Calculated properties

According to DFT (PBEsol), Li2TaNbO6 (P4/m) (at p = 10 GPa) has a hole effective mass m_h* harmonically averaged over directions of 1.780 m_0. According to DFT (PBEsol), Ga3AlN4 (P3m1) (ε_[0001] = -1.6%, uniaxial) has a mean atomic volume of 11.0 Å3/atom. At the HSE03 level, Mg4HgO5 (Immm) shows a theoretical energy gap of 1.94 eV. At the DFT (LDA) level, Co6Cu (P-3m1) (remark: doubtful: it includes the strain energy of another functional's geometry) shows a formation energy from the elements of 0.04 eV per atom.